DFT results

Task: estimate the rVV10 result for a free-standing 2D crystal of ZrGeSSe3 [Cmc21, orthorhombic] (2-layer).
Answer: electron affinity χ 4.34 eV

Q: What does DFT-PBEsol give for the (010) surface of BaMgSi [Pnma] (11.9 Å film)?
A: The electron affinity χ is 2.93 eV.

Task: estimate the DFT (r2SCAN) result for magnesium metastannate(11-20) [R3c, rhombohedral] (thickness t = 10.5 Å).
Answer: electron affinity χ 5.35 eV

Q: What does optPBE-vdW give for FrPbBi(010) [Imm2, orthorhombic] (thickness t = 10.8 Å)?
A: The electron affinity χ is 3.20 eV.

Q: What does DFT-PBEsol give for SnGe4S2Te3(11-20) [R3m, rhombohedral] (thickness t = 6.1 Å)?
A: The electron affinity χ is 4.25 eV.

Task: estimate the DFT-PBEsol result for the (001) surface of Sr2ZnO3 [C2/c] (11.8 Å film).
Answer: electron affinity χ 2.36 eV

Task: estimate the DFT (LDA) result for a free-standing 2D crystal of ZrTeS4 [C2/m, monoclinic] (5-layer).
Answer: electron affinity χ 5.10 eV

Task: estimate the r2SCAN+D3(BJ) result for a free-standing 2D crystal of WMo4S4Se6 [Cm, monoclinic] (2-layer) (remark: doubtful).
Answer: electron affinity χ 4.38 eV

Q: What does HSE06+D3 give for a sheet of CaMgP2Se6 [R3] (2 layers)?
A: The electron affinity χ is 3.71 eV.

Q: What does TM give for a free-standing 2D crystal of CoI3 [R-3, rhombohedral] (3-layer)?
A: The electron affinity χ is 4.58 eV.

Q: What does SCAN give for Al2GeTe(110) [I-42d, tetragonal] (thickness t = 19.0 Å)?
A: The electron affinity χ is 4.25 eV.

Task: estimate the DFT-PBEsol result for lithia(311) [Fm-3m, cubic] (thickness t = 9.7 Å).
Answer: electron affinity χ 1.49 eV

Task: estimate the DFT-PBEsol result for Na3HoCl6(010) [P21/c, monoclinic] (thickness t = 7.2 Å).
Answer: electron affinity χ 5.62 eV

Task: estimate the HISS+SOC result for LaCoN3(100) [P-1, triclinic] (thickness t = 8.1 Å).
Answer: electron affinity χ 1.58 eV

Q: What does DFT (r2SCAN) give for the (010) surface of CsK2CdF5 [Immm] (9.6 Å film)?
A: The electron affinity χ is 2.75 eV.

Task: estimate the hybrid DFT (HSE06) result for the (010) surface of Hg3STe2 [Cmc21] (3.8 Å film).
Answer: electron affinity χ 3.93 eV

Task: estimate the HSEsol result for KRhSe2(11-20) [P-3m1, trigonal] (thickness t = 9.6 Å).
Answer: electron affinity χ 3.21 eV

Q: What does hybrid DFT (HSE06) give for Ra2MgF6(100) [I4/mmm, tetragonal] (thickness t = 8.2 Å)?
A: The electron affinity χ is 1.29 eV.

Task: estimate the optPBE-vdW result for K3NbSe2Te2(110) [Fmm2, orthorhombic] (thickness t = 16.2 Å).
Answer: electron affinity χ 3.88 eV

Q: What does HISS give for LiAgC2(11-20) [P-6m2, hexagonal] (thickness t = 7.5 Å)?
A: The electron affinity χ is 5.37 eV.

Q: What does optPBE-vdW give for a free-standing 2D crystal of VNICl3?
A: The electron affinity χ is 5.63 eV.

Task: estimate the DFT-PBEsol result for a (001) thin film of CsAuTe (thickness ≈ 14 Å, K substituted for the outermost Cs).
Answer: electron affinity χ 2.91 eV

Task: estimate the BEEF-vdW result for Al6P5Sb(100) [C2, monoclinic] (thickness t = 17.7 Å).
Answer: electron affinity χ 4.57 eV

Q: What does HISS give for copper germanium sulfide(110) [Cmc21, orthorhombic] (thickness t = 11.1 Å)?
A: The electron affinity χ is 3.84 eV.

Q: What does DFT-PBEsol give for the (001) surface of SrAg2GeS4 [I222] (7.6 Å film)?
A: The electron affinity χ is 3.78 eV.

Q: What does mTASK give for Hf2FePtSb2(110) [I-42d, tetragonal] (thickness t = 10.9 Å)?
A: The electron affinity χ is 3.24 eV.

Task: estimate the BLYP result for the (001) surface of TaTi2O6 [P42/mnm] (8.9 Å film).
Answer: electron affinity χ 3.13 eV

Task: estimate the DFT (LDA) result for In2GaP2Sb(100) [I-4m2, tetragonal] (thickness t = 4.2 Å).
Answer: electron affinity χ 4.26 eV

Q: What does DFT (r2SCAN) give for In3Al2N2P3(010) [Imm2, orthorhombic] (thickness t = 7.7 Å)?
A: The electron affinity χ is 4.26 eV.

Q: What does DFT-PBEsol give for Sr2RuH6(110) [Fm-3m, cubic] (thickness t = 5.3 Å)?
A: The electron affinity χ is 1.65 eV.

Q: What does WC give for a (110) thin film of magnesium acetylide (thickness ≈ 14 Å, Ge substituted for the outermost C)?
A: The electron affinity χ is 3.87 eV.

Q: What does rev-vdW-DF2 give for a free-standing 2D crystal of HfPt2S2Se4 [C2/m, monoclinic] (1-layer slab)?
A: The electron affinity χ is 4.63 eV.